- (131) twin boundary in C54 TiSi2 decorated with N interstitials, solute loading 2.74 atoms nm⁻², a the shortest axis, c the longest: r²SCAN + Landauer transport (remark: this method missed its lab check on pure metals' clean boundaries; may not be converged) additional specific resistance due to the solute 0.13 fΩ m², AR 2.07 fΩ m², average electron reflection coefficient 56.4 %, ballistic Landauer conductance per unit area 0.2721 ×10¹⁵ S/m²
- unsupported 6-cation-layer (100) slab cleaved from ferroelectric o-ZrO2 (Pca21), 2 × 1 surface unit cell, both faces bare, polar direction [001]: LDA on r²SCAN+rVV10 geometries (remark: not checked against measurements) surface energy per unit area (mean of both faces) 1.74 J/m2, relative energy with the bulk monoclinic (P21/c) phase set to zero 505.4 meV per cation, parent-crystal ΔE vs. bulk monoclinic (P21/c) 40.1 meV per cation, vacuum-level difference ΔE_vac between the two sides (absolute value) 0.00 eV
- Rh2Si (space group Pnma, no. 62), hop of a host Si atom into an adjacent Si vacancy, jump vector (0.45, -0.5, 0.21) in fractional coordinates, jump length 3.5 Å: PBEsol + a wind-force scattering model (remark: the same calculation in r2SCAN missed its lab check; its sign is often wrong in transition metals) electron-wind parameter K = ρZ_wind for I ∥ jump vector, counted negative when the wind drives the atom along the electron flow 107 uOhm cm
- gaseous PH(tBu), name: (tert-butyl)hydridophosphorus: r²SCAN-D4//ωB97X-D3(BJ) (remark: not checked against measurements) vertical ionization potential 8.70 eV, adiabatic ionization potential with rearrangement of the cation 6.61 eV, electron affinity at the fixed neutral geometry 0.88 eV, adiabatic electron affinity 0.98 eV, vertical electron detachment energy of the anion 0.99 eV
- dissociative ionization of gas-phase SiF4 by electron impact to give SiF3⁺ + F + 2e⁻: ωB97M-V//ωB97X-D3(BJ) (remark: not checked against measurements) thermodynamic energy threshold E_thr at 0 K 16.02 eV
- reaction Al(acac)(CH3)2* → Al(CH3)2* + acac* on Ru(0001), acac: acetylacetonate: optB88-vdW//rev-vdW-DF2 (remark: the same calculation in rev-vdW-DF2 missed its lab check; a pose with a barely broken bond is lower; only an estimate, as no saddle converged; further bonds break past the saddle) activation energy (Ea) relative to the adsorbed reactant state 1.14 eV
- MoO2Cl2 adsorbed on Mo(110) already carrying 10.7 O adatoms per square nanometre, simulation cell of 1.12 nm² in the surface plane: rev-vdW-DF2 (remark: this method missed its lab check on clean surfaces; the layer rearranges into a higher form than its reference, and a lower one may exist; an adsorbed state may be short-lived; it may split as it lands; the layer has a lower arrangement that the search missed) adsorption energy E_ads (negative = bound) -2.75 eV, change in adsorption energy relative to the clean surface (positive = weaker binding) 2.24 eV
- single Cd atom inserted into an amorphous SiCN:H network with 39 at.% H, q = +2, midgap Fermi level, mean over the most stable site in each supercell: PBEsol on r²SCAN geometries (remark: not checked against measurements; the glass is a bond-switching model; the glass settled further in some cells) solution energy relative to bulk Cd 3.30 eV, E_sol vs. isolated Cd atom 2.10 eV
- C dangling bond (three Si back bonds) near the interface of SiO2 with the polar faces of 4H-SiC, 0.8 Å into the 4H-SiC from interface 2, the C face, (000-1), of 4H-SiC against SiO2, total charge 0, reaction: C-H → bare C + H on a nearby anion: r²SCAN (remark: one path at one site in one model; only H's modes are counted; the same calculation in HSE06 missed its lab check) ZPE correction to Ea,fwd with ordinary hydrogen (protium) -0.129 eV, ZPE correction to Ea,fwd with D in place of H -0.091 eV, ΔZPE of the reverse barrier with hydrogen -0.140 eV, zero-point shift of the backward barrier, ²H -0.099 eV, zero-point energy correction to the reaction energy, with hydrogen 0.011 eV, zero-point vibrational energy (ZPVE) correction to the energy of reaction, deuterium case 0.008 eV
- interstitial H near the interface of SiO2 on Si(110), 5.2 Å into the amorphous SiO2 from interface 2, bonded to 1 O at charge +1, bonded to 1 Si at charge -1: HSE (remark: one site in one model; a metastable level; a lower state of another sort isn't counted; its depth differs with its charge; this method missed its lab check; includes rebonding) ΔQ between the relaxed geometries of charge states 0 and -1 6.8 amu^½ Å
- amorphous SiO2 with 4.1 OH per nm², reaction O-H* + MoCl5 → O-MoCl4* + HCl at a full inhibitor layer of 1,3-diisopropylimidazol-2-ylidene (bound by IiPr + H* → C9H17N2*; 0.7 per nm²), 1.45 nm² cell, gas at 10 Pa: transition-state theory on r²SCAN+rVV10 (remark: not checked against measurements; an unconfirmed saddle; one patch of a glass that a learned potential made; the slab has a lower form; with estimated vibrations) log10 of the net turnover frequency in s⁻¹ at 250 °C, neglecting competing reactions -5.2, log10 of the net turnover frequency in s⁻¹ at 400 °C, neglecting competing reactions -1.1, log10 of the net turnover frequency in s⁻¹ at 550 °C, neglecting competing reactions 0.8
- Ru interstitial in a-SiOCN with 11% H, charge q = 0, average of all cells: r²SCAN (remark: the glass is a bond-switching model) Bader charge on the ruthenium (Ru) atom at the migration transition state 0.12 e, M_tot (migration transition state) 0.7 μB, NN distance of Ru (migration transition state, TS) 1.93 Å, strain energy of the amorphous host at the migration saddle point 1.83 eV
- gas-phase reaction Ca(iPr-amd)2 + H2O → Ca(OH)(iPr-amd) + HiPr-amd, iPr-amd: N,N'-diisopropylacetamidinato: r²SCAN-D4//PBE0-D3(BJ) (remark: not checked against measurements; the saddle lies below the separated products; the reactants first form a complex; the barrier from the reactants' complex may be much higher) one-step activation enthalpy at 298 K relative to the separated reactants -80.7 kJ/mol
- reaction NbCp(CO)4(g) + 2 SiH4(g) → NbSi2(s) + 5/2 C2H2(g) + 4 CO(g) + 4 H2(g): ωB97M-V with measured sublimation enthalpies and rev-vdW-DF2's formation energy of the solid (remark: this method missed its lab check) ΔH(298 K) of reaction 4.68 eV
- bare (110) face of NiAl, surface Al atom (bonded to 6 Ni and 3 Al, and to S of the adsorbate; 0.1 Å above the adsorbate-free surface's top heavy atom) beside intact adsorbed COS, adsorbed at an areal density of 1.08/nm²: PBEsol ΔSCF on r²SCAN+rVV10 geometries (remark: its lab check passed, but had no case like this; its calibration, in a metal, may not carry over; at best metastable, as a reacted form is lower) aluminum 2p3/2 electron binding energy below the Fermi level after calibration against a single experimental peak 72.71 eV
- wurtzite GaN (space group P63mc), Ge on N's site, net spin 0 μB at charge +5 and 1 μB at charge +4, in a metastable form at charge +4: r²SCAN (remark: it has rearranged away from the named sites; the same atoms are lower as another defect; one charge is never the lowest (negative U); an unsure charge correction; such values missed their lab check) reorganization energy in charge state +5, from the optimized geometry of charge state +4 1.11 eV, Huang–Rhys factor for lattice relaxation after the charge-state change +4 → +5, evaluated in charge state +5 41, effective phonon energy at charge +5, +5/+4 configuration coordinate 24 meV, effective phonon energy at charge +4, +5/+4 configuration coordinate 25 meV
- Rh(C2H5)Cl2(ads) on RhAl(110) with Al/Rh termination: rev-vdW-DF2 total net Bader charge summed over the adsorbate atoms -1.23 e, Δφ on adsorption at 1.01 nm² per adsorbate -0.18 eV, largest harmonic frequency of the adsorbed species 3058 cm-1
- H-covered Si(110), reaction BCl3(g) + H* → BCl2* + HCl(g) (exchange with a surface group; the two bonds swap partners) at a surface Si atom, 1.25 nm² slab cell: ωB97M-V//r²SCAN+rVV10 (remark: not checked against measurements) E_ads before reaction (negative = bound) -0.33 eV, reaction energy after desorption of the gaseous product, relative to the separated reactants 0.80 eV, energy of the adsorbed products relative to the separated reactants, before desorption 0.65 eV, desorption energy of the gaseous product 0.16 eV
- wurtzite-type GaN with yttrium substituted on 8.33% of the cation sites, (0001) growth plane, -3% biaxial strain, disorder represented by a single quasi-random Ga44Y4N48 supercell: GGA-PBEsol (remark: not checked against measurements) lattice constant a 3.139 Å, c-axis lattice parameter 5.324 Å
- aqueous-phase Si–N bond breaking by H3PO4 in silicon nitride modeled by the Si(OH)3-N(SiH3)2 cluster, explicit solvation by 3 further H2O, 1 mol dm⁻³ etchant, by an associative mechanism: r²SCAN-D4/SMD//B3LYP-D4 (remark: this method missed its lab check; the change with temperature is unreliable; ωB97M-V's Si-N barriers are far below those from measured etch rates) decadic logarithm of the Eyring–Polanyi rate per bond in s⁻¹ at 80 °C with etchant at 1 mol dm⁻³ 0.8, decadic logarithm of the Eyring–Polanyi rate per bond in s⁻¹ at 160 °C with etchant at 1 mol dm⁻³ 0.8
- aqueous-phase Si–H scission of SiHF2-H by HF, explicit solvation by 3 further H2O, 1 mol dm⁻³ etchant, by an associative mechanism: DLPNO-CCSD(T)/CBS//B3LYP-D4 plus ωB97M-V/SMD solvation (remark: this method missed its lab check; the change with temperature is unreliable) decadic logarithm of the Eyring–Polanyi rate per bond in s⁻¹ at 80 °C with etchant at 1 mol dm⁻³ 2.7
- Al3Sc (space group Pm-3m), antisite disorder, long-range order parameter 0.90, where 1 is ordered and 0 random: r²SCAN on PBEsol geometries electronic density of states at the Fermi energy, N(EF) 0.38 states/(eV atom), E − E_perfect per atom 0.065 eV per atom
- the gas-phase reaction SiH3(NiPr2) + HF → SiH2F(NiPr2) + H2: CCSD(T)//PBE0-D3(BJ) (remark: not checked against measurements; the barrier from the reactants' complex may be much higher) one-step activation enthalpy at 298 K relative to the separated reactants 110.4 kJ/mol
- amorphous InGaZnO4, Ga atom (bonded to 5 O; 3.82 Å from the defect) at an O vacancy (charge 0; the missing O was bonded to 3 In and 1 Zn; nearest metals Zn at 1.6 Å, In at 1.6 Å, In at 2.3 Å, In at 2.5 Å and Ga at 3.6 Å): HSE06 on r²SCAN geometries (remark: such values missed their lab check; a learned potential made the glass; the sign means little, as η is near 1) ⁷¹Ga QCC (C_Q) 14.1 MHz